Simulation summary

[r²SCAN+U] zinc vanadium oxide ZnV3O8 [#45]: theoretical density = 3.89 g/cm³, energy relative to competing phases = -1 meV atom⁻¹
[rev-vdW-DF2] SrBi2Se4 [R-3m]: theoretical density = 6.60 g/cm³, energy relative to competing phases = 29 meV atom⁻¹
[r2SCAN] copper manganese sulfide CuMn5S8 [#216]: theoretical density = 3.92 g/cm³, energy relative to competing phases = 19 meV atom⁻¹, E_coh = 3.98 eV/atom, DOS(E_F) = 0.42 per eV per atom
[r2SCAN] AlGeS [#63]: theoretical density = 2.43 g/cm³, energy relative to competing phases = 137 meV atom⁻¹, E_coh = 4.07 eV/atom